Computed values

Q: What does PBEsol give for an α-In₂Se₃-type In₂S₃ monolayer (with -4% strain applied biaxially, polarization flipped uniformly at constant lattice parameters) (remark: not checked against measurements; rough)?
A: The barrier out of a deeper well on the path is 148 meV per 5-atom cell.